DFT results

With HSE06 on r2SCAN geometries, we obtain for an O atom (bonded to 1 In and 2 Zn; to 1 In and 3 Zn without the defect; 2.93 Å from the defect) at an O vacancy with one H 2.2 Å away (charge -1; as H on metal; the missing O was bonded to 1 Ga and 2 Zn; the metals nearest to the vacant site are Zn at 1.6 Å, Ga at 1.7 Å, Zn at 1.7 Å, Zn at 2.7 Å and Zn at 3.3 Å) in InGaZnO4 in the amorphous state (remark: such values missed their lab check; a learned potential made the glass; it may ionize in a larger cell; metals trap two of the electrons, and in HSE06 such forms are almost never as stable as charge +1) a quadrupole coupling C_Q of ¹⁷O of 5.51 MHz.
With r²SCAN, we obtain for an O atom (bonded to 1 In and 2 Ga at 1.87 to 2.10 Å) in amorphous In-Ga oxide (In:Ga = 1:5) (defect-free, quenched sample 5) (remark: such values missed their lab check; a learned potential made the glass) a quadrupole coupling C_Q of ¹⁷O of 5.06 MHz and a field-gradient asymmetry η of 0.25.